DFT results

At the a collision-limit estimate on ωB97M(2)//PBE0-D3(BJ) with Lindemann falloff level, the gas-phase reaction W(CH3)6 → W(CH3)5 + CH3 (remark: not checked against measurements) shows an upper bound on the rate constant as log10(k/s⁻¹), 300 °C, 100 Pa N2 of 4.8. At the a collision-limit estimate on r2SCAN-D4//PBE0-D3(BJ) with Lindemann falloff level, the gas-phase reaction chd → cyclo[CH2CHCHCHCHCH] + H (chd: 1,3-cyclohexadiene) (remark: not checked against measurements) shows an upper bound on the rate constant as log10(k/s⁻¹), 300 °C, 100 Pa N2 of -9.3. At the a collision-limit estimate on r2SCAN-D4//PBE0-D3(BJ) with Lindemann falloff level, the gas-phase reaction Al(N(CH3)2)3 → Al(CH3NCH2)(N(CH3)2)2 + H (remark: not checked against measurements) shows an upper bound on the rate constant as log10(k/s⁻¹), 300 °C, 100 Pa N2 of -14.6. At the a collision-limit estimate on ωB97M(2)//PBE0-D3(BJ) with Lindemann falloff level, the gas-phase reaction HCN → CN + H (remark: not checked against measurements) shows an upper bound on the rate constant as log10(k/s⁻¹), 300 °C, 100 Pa N2 of -38.5. According to a collision-limit estimate on CCSD(T)//PBE0-D3(BJ) with Lindemann falloff, the gas-phase reaction cyclo[CH(SiI3)CHCHCHCH] → cyclo[CH(SiI2)CHCHCHCH] + I (remark: not checked against measurements) has an upper bound on the rate constant as log10(k/s⁻¹), 300 °C, 100 Pa N2 of -9.2. According to a collision-limit estimate on ωB97M(2)//PBE0-D3(BJ) with Lindemann falloff, the gas-phase reaction EtCpH → EtCp + H (EtCpH: 1-ethylcyclopentadiene) (remark: not checked against measurements) has an upper bound on the rate constant as log10(k/s⁻¹), 300 °C, 100 Pa N2 of -14.0. According to transition-state theory on CCSD(T)//PBE0-D3(BJ) with Lindemann falloff, the gas-phase reaction Al(EtCp) → AlH + cyclo[C(CHCH3)CHCHCHCH] (remark: the same calculation in ωB97M-V missed its lab check on main-group rates; the saddle lies below the separated products) has an upper bound on the rate constant as log10(k/s⁻¹), 300 °C, 100 Pa N2 of -7.2. At the a collision-limit estimate on ωB97M-V//PBE0-D3(BJ) with Lindemann falloff level, the gas-phase reaction W((CH3)3CN)2(N(CH3)2)2 → W((CH3)3CN)2(N(CH3)2) + N(CH3)2 (remark: not checked against measurements) shows an upper bound on the rate constant as log10(k/s⁻¹), 300 °C, 100 Pa N2 of -10.9. According to a collision-limit estimate on r2SCAN-D4//PBE0-D3(BJ) with Lindemann falloff, the gas-phase reaction AlClF2 → AlF2 + Cl (remark: not checked against measurements) has an upper bound on the rate constant as log10(k/s⁻¹), 300 °C, 100 Pa N2 of -29.8. At the a collision-limit estimate on r2SCAN-D4//PBE0-D3(BJ) with Lindemann falloff level, the gas-phase reaction Mo(PhEt)2 → Mo(cyclo[C(CH2)CHCHCHCHCH])(PhEt) + CH3 (PhEt: ethylbenzene) (remark: not checked against measurements) shows an upper bound on the rate constant as log10(k/s⁻¹), 300 °C, 100 Pa N2 of -5.9. According to a collision-limit estimate on CCSD(T)//PBE0-D3(BJ) with Lindemann falloff, the gas-phase reaction CH2CCHCCH → CHCCHCCH + H (remark: not checked against measurements) has an upper bound on the rate constant as log10(k/s⁻¹), 300 °C, 100 Pa N2 of -15.9. At the a collision-limit estimate on ωB97M(2)//PBE0-D3(BJ) with Lindemann falloff level, the gas-phase reaction SiCl3OCH(CH2N(CH3)2)(CH3) → CH3N(CH2)CH3 + SiCl3OCHCH3 (remark: not checked against measurements) shows an upper bound on the rate constant as log10(k/s⁻¹), 300 °C, 100 Pa N2 of -9.8. According to a collision-limit estimate on PBE0-D3(BJ) with Lindemann falloff, the gas-phase reaction cyclo[C(CH(CH3)2)CH2CH2CH(CH3)CH2CH] → cyclo[C(CHCH3)CH2CH2CH(CH3)CH2CH] + CH3 (remark: not checked against measurements) has an upper bound on the rate constant as log10(k/s⁻¹), 300 °C, 100 Pa N2 of -7.6. At the a collision-limit estimate on PBE0-D3(BJ) with Lindemann falloff level, the gas-phase reaction Al(CH3CH(CH2)CH3)2Cp → Al(CH3CH(CH2)CH3)(CH3CHCH2)Cp + CH3 (remark: not checked against measurements) shows an upper bound on the rate constant as log10(k/s⁻¹), 300 °C, 100 Pa N2 of -10.0. At the a collision-limit estimate on ωB97M-V//PBE0-D3(BJ) with Lindemann falloff level, the gas-phase reaction Rh(EtCp)(cod) → Rh(cyclo[C(CH2)CHCHCHCH])(cod) + CH3 (cod: 1,5-cyclooctadiene) (remark: not checked against measurements) shows an upper bound on the rate constant as log10(k/s⁻¹), 300 °C, 100 Pa N2 of -11.3. At the a collision-limit estimate on r2SCAN-D4//PBE0-D3(BJ) with Lindemann falloff level, the gas-phase reaction PtI2 → PtI + I (remark: not checked against measurements; spin-orbit coupling is treated only roughly; the program warned about an electronic state) shows an upper bound on the rate constant as log10(k/s⁻¹), 300 °C, 100 Pa N2 of -13.6. According to transition-state theory on ωB97M(2)//PBE0-D3(BJ) with Lindemann falloff, the gas-phase reaction Ru(C2H5)Cp(CO)2 → RuHCp(CO)2 + C2H4 (remark: the same calculation in ωB97M-V missed its lab check on main-group rates; a bond opens before this saddle, over an unknown barrier) has an upper bound on the rate constant as log10(k/s⁻¹), 300 °C, 100 Pa N2 of -5.3. At the a collision-limit estimate on ωB97M-V//PBE0-D3(BJ) with Lindemann falloff level, the gas-phase reaction WOBr2 → WOBr + Br (remark: not checked against measurements; a ground state's spin is unsure) shows an upper bound on the rate constant as log10(k/s⁻¹), 300 °C, 100 Pa N2 of -21.2. At the a collision-limit estimate on PBE0-D3(BJ) with Lindemann falloff level, the gas-phase reaction MoOBr → MoO + Br (remark: not checked against measurements) shows an upper bound on the rate constant as log10(k/s⁻¹), 300 °C, 100 Pa N2 of -26.2. At the a collision-limit estimate on ωB97M-V//PBE0-D3(BJ) with Lindemann falloff level, the gas-phase reaction Ir(MeCp)(chd) → Ir(MeCp) + chd (chd: 1,3-cyclohexadiene) (remark: not checked against measurements; the products need a change of spin) shows an upper bound on the rate constant as log10(k/s⁻¹), 300 °C, 100 Pa N2 of -20.3. According to a collision-limit estimate on ωB97M-V//PBE0-D3(BJ) with Lindemann falloff, the gas-phase reaction Nb(CH3)3Cl2 → Nb(CH3)3Cl + Cl (remark: not checked against measurements) has an upper bound on the rate constant as log10(k/s⁻¹), 300 °C, 100 Pa N2 of -14.7. At the transition-state theory on ωB97M-V//PBE0-D3(BJ) with Lindemann falloff level, the gas-phase reaction Sc(Me-amd)3 → Sc(CH3NC(CH3)NCH2)(Me-amd) + HMe-amd (HMe-amd: N,N'-dimethylacetamidine, Me-amd: N,N'-dimethylacetamidinate) (remark: this method missed its lab check on main-group rates; the saddle lies below the separated products; a bond opens before this saddle, over an unknown barrier) shows an upper bound on the rate constant as log10(k/s⁻¹), 300 °C, 100 Pa N2 of -9.1. At the a collision-limit estimate on ωB97M(2)//PBE0-D3(BJ) with Lindemann falloff level, the gas-phase reaction WF5 → WF4 + F (remark: not checked against measurements) shows an upper bound on the rate constant as log10(k/s⁻¹), 300 °C, 100 Pa N2 of -23.9. According to a collision-limit estimate on ωB97M(2)//PBE0-D3(BJ) with Lindemann falloff, the gas-phase reaction Al(EtCp)(CH3)2 → Al(cyclo[C(CH2)CHCHCHCH])(CH3)2 + CH3 (remark: not checked against measurements) has an upper bound on the rate constant as log10(k/s⁻¹), 300 °C, 100 Pa N2 of -10.5.